the study of adsorption in HSE06 (starting from r2SCAN+rVV10's structures) run on BiScSe3 (bismuth scandium selenide) (No. 62), (001) facet finished: HSE06 adsorption energy of H2O = -0.37 eV
the study of adsorption in HSE06 (starting from r2SCAN's structures) run on brannerite-type CdV2O6 (C2/m), (10-1) surface finished: HSE06 adsorption energy of H2O = -0.51 eV, HSE06 adsorption energy of NH3 = -0.74 eV, HSE06-calculated ΔΔE_ads(H2O − NH3) = 0.23 eV
the study of adsorption in HSE06 (starting from r2SCAN+rVV10's structures) run on chalcopyrite MgSiAs2 (I-42d), (110) surface finished: HSE06 adsorption energy of H2O = -1.23 eV
the study of adsorption in HSE06 (starting from r2SCAN's structures) run on ilmenite-type zinc metatitanate(0001) surface finished: HSE06 adsorption energy of H2O = -0.65 eV, HSE06 adsorption energy of NH3 = -0.74 eV, HSE06-calculated ΔΔE_ads(H2O − NH3) = 0.09 eV
the study of adsorption in HSE06 (starting from r2SCAN+rVV10's structures) run on MgBeTe2 (I-42d), (102) surface, slab: large finished: HSE06 adsorption energy of H2O = -1.06 eV
the study of adsorption in HSE06 (starting from r2SCAN's structures) run on As2Mo2O12Sr(010) surface (No. 14), slab: large finished: HSE06 adsorption energy of H2O = -0.75 eV
the study of adsorption in HSE06 (starting from r2SCAN+rVV10's structures) run on Bi3Br4LaO4(001) surface (No. 12), slab: large finished: HSE06 adsorption energy of H2O = -0.36 eV
the study of adsorption in HSE06 (starting from r2SCAN's structures) run on Ru2B3 (ruthenium boride) (No. 194), (10-10) facet, slab: large finished: HSE06 adsorption energy of H2O = -0.66 eV, HSE06 adsorption energy of NH3 = -1.46 eV, HSE06-calculated ΔΔE_ads(H2O − NH3) = 0.804 eV
the study of adsorption in HSE06 (starting from r2SCAN's structures) run on nickelous oxide (NiO) (No. 225), (100) facet, slab: large finished: HSE06 adsorption energy of H2O = -0.42 eV, HSE06 adsorption energy of NH3 = -0.56 eV, HSE06-calculated ΔΔE_ads(H2O − NH3) = 0.13 eV
the study of adsorption in HSE06 (starting from r2SCAN's structures) run on CoNbO4 (cobalt niobium oxide) (No. 12), (001) facet finished: HSE06 adsorption energy of H2O = -1.00 eV, HSE06 adsorption energy of NH3 = -1.41 eV, HSE06-calculated ΔΔE_ads(H2O − NH3) = 0.40 eV
the study of adsorption in HSE06 (starting from r2SCAN's structures) run on stannite CuGaSe4Zn2(102) surface, slab: large finished: HSE06 adsorption energy of H2O = -0.77 eV